Simulation summary

Formula	System	Method	Remark	Quadrupole coupling C_Q of ⁶⁷Zn [MHz]
amorphous InGaZnO4 (cooled at 3 K/ps)	Zn atom (bonded to 4 O and 1 H; to 4 O without the defect; 1.92 Å from the defect) at interstitial H (charge -1; as H on metal; nearest metals Zn at 1.6 Å, Zn at 1.9 Å, In at 2.5 Å, Zn at 2.7 Å and In at 2.8 Å)	HSE06 on r²SCAN geometries	such values missed their lab check; a learned potential made the glass; usually not the lowest form at this charge; includes a lasting rearrangement of the glass; the sign means little, as η is near 1	-11.4